When Al-site P in the Σ5 (210)/[001] symmetric tilt GB of RuAl with the CsCl structure (solute coverage of 0.84 nm⁻²) is calculated with r²SCAN, the shortest P-Ru distance is 2.31 Å, the shortest P-Al distance is 2.66 Å and the expansion normal to the boundary, relative to the clean one is -0.02 Å. When polar orthorhombic (Pca21) HfO2 with Y on 12.5% of the cation sites, Ge on 6.25% of the cation sites and compensating vacancies on 3.12% of the O sites (stress-free, one quasi-random Hf26Y4Ge2O62 cell, single domain, axis 1 the long one and 3 along the polarization as counted from fluorite) is calculated with GGA-PBEsol (remark: not checked against measurements), the elastic constant C44 is 55 GPa, the elastic constant C55 is 63 GPa and the elastic constant C66 is 93 GPa.